Computed values

r²SCAN predicts that Cu at infinite dilution in orthorhombic NbW3 in Cmcm has a heat of solution of Cu of 1.64 eV, a heat of solution of Cu at saturation of 1.64 eV, a change of volume by one atom of Cu of -2.4 Å³ and an excess of the heat at saturation over that from the element of 0.00 eV.

r²SCAN predicts that orthorhombic Zn15In2O18 in Amm2 has a shear modulus of 40 GPa and a Young's modulus of 111 GPa.

r²SCAN predicts that hexagonal LiBC in P63/mmc has a shear modulus of 140 GPa and a Young's modulus of 324 GPa.

r²SCAN gives tetragonal Sr2HfO4 in P42/ncm a magnetic moment of 0.0 μB per atom.

HSE gives triclinic Cu2BeSiSe2S2 in P1 a formation energy of -0.7 eV per atom.

r2SCAN+rVV10 predicts that orthorhombic Mg2SnSe4 in Imma has a calculated least direct gap of 0.50 eV.

r²SCAN predicts that rhombohedral Y6Ni23 in R3m (remark: the magnetic order is undecided) has a magnetic moment of 0.2 μB per atom.

r²SCAN predicts that Lu12Zr11PO41N in Cm has a magnetic moment of 0.0 μB per atom.

r²SCAN predicts that hexagonal Ba2Sr2CuAsS3(11-28) surface in P63/mmc has a surface energy of 0.8 J/m².

r²SCAN gives CoIrPd8 in Cmmm a volume of 15 Å³ per atom.

r2SCAN+rVV10 predicts that rhombohedral Zn3Ni2F14 in R-3 has a density of 4.39 g/cm³, an energy above competing phases of 93 meV/atom and a cohesive energy of 3.51 eV/atom.

r²SCAN predicts that Ta7Ru16Al9 in P4/mmm has a volume of 14 Å³ per atom.

GGA-PBEsol predicts that orthorhombic LiBiZnO2(SO4) in Pnma has a density of 5.47 g/cm³ and an energy above competing phases of 54 meV/atom.

B3LYP predicts that Cu16Al16SnTe15S16 in P1 has a calculated band gap of 1.3 eV.

r²SCAN gives tetragonal Sc2RhAu2 in I4/mmm a formation energy of -0.9 eV per atom.

r2SCAN+rVV10 predicts that orthorhombic LiMgMnIn12Ga2As16 in Fmm2 has a bulk modulus of 57 GPa.

r²SCAN predicts that monoclinic GaAlO3 in C2/m (remark: with most of the surface rearranged) has a mean surface energy of the equilibrium shape of 1.03 J/m², a share of the equilibrium shape on its main form of face of 49 %, a flatness of the equilibrium shape of 1.29, an elongation of the equilibrium shape of 1.14, a sphericity of the equilibrium shape of 0.82 and a formation energy of a 5 nm particle of -2.603 eV per atom.

r²SCAN predicts that monoclinic ordered In0.5GaAl0.5O3 in P21/m has a formation energy of -2.3 eV per atom.

RPBE gives spinel MnCr2O4(100) surface an adsorption energy of H by RPBE of 0.42 eV.

r²SCAN gives monoclinic Si9O4N6 in P21 a magnetic moment of 0.0 μB per atom.

r²SCAN predicts that KLiC2 in Pmmn has a shear modulus of 16 GPa and a Young's modulus of 40 GPa.

GW (G₀W₀@r2SCAN) gives tetragonal In2TeS2 in I41md (start: r²SCAN) a calculated band gap of 3.1 eV.

r2SCAN+rVV10 gives rhombohedral RbDyS2 in R-3m a bulk modulus of 50 GPa.

r²SCAN gives triclinic Pb2Sc4GeO12 in P-1 (non-spin-polarized) a formation energy of -2.6 eV per atom.

DFT-LDA predicts that orthorhombic ZrNiSb in Pnma (compare: mixture) has a volume in LDA of 16.96 Å³ per atom and a formation energy in LDA of -0.721 eV per atom.

r2SCAN+rVV10 predicts that Ag2MgGeSe4 in P-42m has a formation energy of -0.5 eV per atom.

the study of adsorption in HSE06 (starting from r2SCAN's structures) gives monoclinic KBa3Cu8S8(221) surface in C2/m an adsorption energy of H by HSE06 of -0.06 eV, an adsorption energy of CH3 by HSE06 of 0.89 eV and an adsorption energy of H less that of CH3 by HSE06 of -0.95 eV.

r²SCAN predicts that the (001) surface of LaB3O6 in C2/c (against: Si) has a semilocal ionisation energy of 6.88 eV and a semilocal electron affinity of 1.45 eV.

r2SCAN+rVV10 predicts that rhombohedral Cs3C8(0001) surface in R-3m has a work function of 2.0 eV.

r2SCAN+rVV10 predicts that Ga2S3 in I-4 has a magnetic moment of 0.0 μB per atom.

r2SCAN+rVV10 gives cubic HgIn2Se4 in Fd-3m a shear modulus of 17 GPa and a Young's modulus of 46 GPa.

RPBE gives monoclinic MoPt2(001) surface in P2/m an adsorption energy of H by RPBE of -0.05 eV, an adsorption energy of OH by RPBE of 1.12 eV and an adsorption energy of H less that of OH by RPBE of -1.17 eV.